With PBEsol, we obtain for monoclinic GeSi3 (C2/m, #12) a calculated band gap of 0.42 eV. With PBEsol+DMFT, we obtain for MoAuAl (I4mm) a calculated band gap of 0.00 eV. Calculations on AuRhS2 (R-3m) with MACE-MPA-0 (machine-learned potential) yield a shear modulus (Hill average) of 25.64 GPa, a Young's modulus (Hill average) of 69.52 GPa, an elastic constant C11 of 101.3 GPa, an elastic constant C12 of 39.93 GPa, an elastic constant C13 of 69.85 GPa and an elastic constant C33 of 247.3 GPa. With PET-MAD-S 1.6 (machine-learned potential), we obtain for orthorhombic Mg2CdZnSe4 (Pmm2, #25) a shear modulus (Hill average) of 19.61 GPa, a Young's modulus (Hill average) of 52.10 GPa, a highest zone-centre vibration of the computed cell of 296.7 cm⁻¹, a Poisson's ratio (Hill average) of 0.328, a longitudinal speed of sound in a polycrystal of 4.204 km/s and a transverse speed of sound in a polycrystal of 2.125 km/s. With GW (G₀W₀@r²SCAN), we obtain for rhombohedral Ag2GeCdCl6 (R3, #146) a calculated band gap of 4.20 eV. Calculations on monoclinic NaGaAs (C2/m, #12) (biaxially strained by -3% in the (001) plane, cell otherwise fixed) with PBEsol yield a lowest optical phonon at the zone centre (negative if imaginary) of 73.44 cm⁻¹. With LDA, we obtain for TaCr2SiC4 (P3m1) (at 4.5 GPa) (remark: doubtful) a volume of 10.7 Å³ per atom. With PET-OMAD-S (machine-learned potential), we obtain for LaY3Se6 (Fdd2) a shear modulus (Hill average) of 18.36 GPa, a Young's modulus (Hill average) of 47.08 GPa, a highest zone-centre vibration of the computed cell of 237.9 cm⁻¹, an energy of mixing from La2Se3 and Y2Se3 in the Fddd structure of 20.89 meV/atom, a Poisson's ratio (Hill average) of 0.283 and a longitudinal speed of sound in a polycrystal of 3.483 km/s. With HSEsol, we obtain for tetragonal Sc2ZrGa (P4/mmm, #123) (remark: without LO-TO splitting) a top optical phonon of 212 cm⁻¹. Calculations on V3Zn6Al2Ga (C2/m) (-2.25% biaxial strain in the (001) plane) with PET-OMat-S (machine-learned potential) yield a volume of 13.7 Å³ per atom. With HISS, we obtain for tetragonal Zn3MoN4 (I-42m, #121) a calculated band gap of 3.48 eV. Calculations on orthorhombic TaCo2 (Cmmm, #65) with HSE06 yield a lowest optical phonon at the zone centre (negative if imaginary) of 98.06 cm⁻¹. Calculations on Cd2HgS3 (P-4m2) with r2SCAN (remark: without LO-TO splitting) yield a top optical phonon of 286 cm⁻¹. Calculations on YTiHfIr2 (I-4m2) with PBEsol yield a bulk modulus of 153 GPa. With MEAM (force field), we obtain for monoclinic nickel trialuminide (C2/m, #12) (+2% strain applied along the [100] axis) a lowest optical phonon at the zone centre (negative if imaginary) of 153.5 cm⁻¹. Calculations on orthorhombic SrSnSSe (Pmm2, #25) with optB88-vdW yield an energy of formation of -1.54 eV per atom. With PET-MAD-S 1.6 (machine-learned potential), we obtain for trigonal BaMgHg2Al2 (P-3m1, #164) an energy of formation of -0.30 eV per atom. Calculations on trigonal InFeVBr6 (P312, #149) with SevenNet-l3i5 (machine-learned potential) (remark: not the ground state) yield a volume of 30.6 Å³ per atom. With r2SCAN, we obtain for hexagonal zinc(II) sulfide (P63mc, #186) (+3% equibiaxial strain in (0001)) a strain normal to the (0001) plane of -1.769 %. Calculations on monoclinic ZrTiTe4 (P2/m, #10) (shear strain of +1.8% between the [010] and [100] directions) with vdW-DF3-opt1 yield an energy relative to the unstrained cell of 0.607 meV/atom and a shear stress of 0.390 GPa. With PBEsol, we obtain for trigonal AlGa3P2As2 (P3m1, #156) (pressure: 4 GPa) (remark: without LO-TO splitting) a top optical phonon of 446 cm⁻¹. Calculations on Ti2Ni2Pd (C2/m) with PBEsol yield a density of states within about 0.4 eV of the Fermi level of 0.892 states/eV per atom, a shear modulus (Hill average) of 41.05 GPa, a Young's modulus (Hill average) of 114.3 GPa, a highest zone-centre vibration of the computed cell of 297.4 cm⁻¹, an energy of mixing from Ti2Ni3 and Ti2Pd3 in the C2/m structure of 24.11 meV/atom and a Poisson's ratio (Hill average) of 0.392. With PBEsol+D3(BJ)-ATM, we obtain for monoclinic cuprous iodide (C2/m, #12) a lowest optical phonon at the zone centre (negative if imaginary) of -73.24 cm⁻¹. With HLE17, we obtain for monoclinic YSc2Cu3O6 (C2/m, #12) a calculated band gap of 3.12 eV. Calculations on rhombohedral Sn6Si3Ge (R3m, #160) (-0.5% strain applied along the [11-20] axis) with PBEsol yield a volume of 28.7 Å³ per atom. With HISS, we obtain for orthorhombic Sc4In2AsTe (Cmmm, #65) (remark: without LO-TO splitting) a top optical phonon of 252 cm⁻¹. Calculations on cubic In2MnZnF6 (Fm-3m, #225) (biaxially strained by +2% in the (110) plane, cell otherwise fixed) with PBEsol yield a lowest optical phonon at the zone centre (negative if imaginary) of -36.87 cm⁻¹. With HSE06, we obtain for Sr2Mg5Ga3 (Amm2) an energy of formation of -0.25 eV per atom. Calculations on InGaSTe (P-3m1) with LDA yield a shear modulus (Hill average) of 16.29 GPa, a Young's modulus (Hill average) of 41.52 GPa, an elastic constant C11 of 67.51 GPa, an elastic constant C12 of 25.40 GPa, an elastic constant C13 of 15.98 GPa and an elastic constant C33 of 39.48 GPa. With LDA, we obtain for rhombohedral CdBi2PbO6 (R3, #146) a volume of 14.7 Å³ per atom. Calculations on monoclinic InAsS3 (C2/m, #12) with rVV10 yield an energy of formation of -0.37 eV per atom. With HSE06, we obtain for rhombohedral Ge2Bi2Te5 (R3m, #160) a calculated smallest direct gap of 0.553 eV.